DFT results

1. otherwise H-terminated Si(001)-(2×1), reaction SiH3Cl(g) → SiH3* + Cl* (dissociative adsorption) at the two atoms of one dimer (bare Si and bare Si), 2.36 nm² cell: transition-state theory on HSE06-D3(BJ)//r2SCAN+rVV10 with a ωB97M-V cluster correction (remark: r2SCAN+rVV10 missed its lab check on barriers) log10(rate/s⁻¹) per free site from the gas at 1 Torr, 400 °C 3.5, log10(rate/s⁻¹) per free site from the gas at 1 Torr, 600 °C 3.2, log10(rate/s⁻¹) per free site from the gas at 1 Torr, 800 °C 3.1, log10(rate/s⁻¹) per free site from the gas at 1 Torr, 1000 °C 3.0, log10 of the rate constant in s⁻¹ from the adsorbed state at 400 °C 10.2, log10 of the rate constant in s⁻¹ from the adsorbed state at 600 °C 10.7
2. amorphous SiO2 with 4.1 Si-CH3 per nm², etch step (*O)3Si(CH3) + HF(g) → (*O)3SiF + CH4(g) (HF replacing CH3), at a site where one Si atom starts bonded to O at 1.62, O at 1.64, O at 1.67, C at 1.85 Å, 1.45 nm² cell: transition-state theory on rev-vdW-DF2//r2SCAN+rVV10 (remark: r2SCAN+rVV10 missed its lab check on barriers; may include the release of crowding strain; one patch of a glass that a learned potential made; one site of one small amorphous model) log10(rate/s⁻¹) per free site, from the gas at 1 Torr and 25 °C -20.2, log10(rate/s⁻¹) per free site, from the gas at 1 Torr and 250 °C -10.6, log10(rate/s⁻¹) per free site, from the gas at 1 Torr and 600 °C -5.4, log10 of the rate constant (s⁻¹) from the adsorbed state at 25 °C -16.9, log10 of the rate constant (s⁻¹) from the adsorbed state at 250 °C -4.7, log10 of the rate constant (s⁻¹) from the adsorbed state at 600 °C 1.8